Computed values

Crystal & Space group & Method & Result \\
\hline
monoclinic Mn$_{3}$Am$_{2}$Sb$_{4}$S$_{12}$ & C2/m & DFT (r2SCAN) & Mn spin moment magnitude (with SOC) 4.15 μB; Am spin moment magnitude (with SOC) 5.93 μB \\
hexagonal Zr$_{5}$Pb$_{3}$ & P6$_{3}$/mcm & DFT (r2SCAN) & average interband dielectric loss factor ε″ over the 800–2500 nm band 26 \\
Cs$_{2}$F$_{6}$RbTi & P$\bar{1}$ & r2SCAN+U shifted to the HSE06 gap & photon energy at which the direct absorption coefficient reaches 1 μm⁻¹ 8.12 eV; calculated absorption onset relative to the band gap 4.81 eV; photon energy at which the direct absorption coefficient reaches 10 μm⁻¹ 8.33 eV; coefficient of direct absorption for 589 nm light 0.00 per μm; ideal PCE at 0.5 μm absorber thickness (direct transitions only) 0.0 % \\
triclinic InBrCl$_{2}$ & P$\bar{1}$ & r2SCAN+rVV10 & in-plane electron effective mass 0.52 m0; density of states effective mass for electrons 0.50 m0; N$_{C}$ (300 K) 8.9e+18 cm⁻³; energy offset of the second conduction band from the first 0.65 eV; hole effective mass 3.3 m0; hole effective mass parallel to the layers 4.5 m0 \\